An O atom (neighbours Zn at 1.95 Å (which has 4 O), Zn at 1.96 Å (4 O), In at 2.07 Å (4 O); 2.32 Å from the defect) at an O vacancy (charge +1; the missing O was bonded to 1 In, 1 Ga and 2 Zn; nearest metals Ga at 1.8 Å, Zn at 1.9 Å, In at 2.5 Å, Zn at 2.8 Å and Ga at 3.6 Å) in amorphous InGaZnO4 cooled from the melt at 3 K/ps was studied in HSE06 on r2SCAN geometries (remark: a learned potential made the glass; it may ionize in a larger cell; this form is never the stable one in HSE06), where its net s spin on the atom (in its PAW sphere) equals 0.009 electrons and its net p spin on the atom (in its PAW sphere) equals 0.062 electrons.